{"compound": "subsurface interstitial C under the TiN(100) surface", "system": "1.4 C atoms/nm², most stable site 2.15 to 4.3 Å deep", "method": "RPBE on rescaled rev-vdW-DF2 geometries", "remark": "the same calculation in rev-vdW-DF2 missed its lab check on pure metals; a host atom moved far off its site; reference state: run without spin, though it may be magnetic", "energy relative to the adsorbed state C* [eV]": 2.39}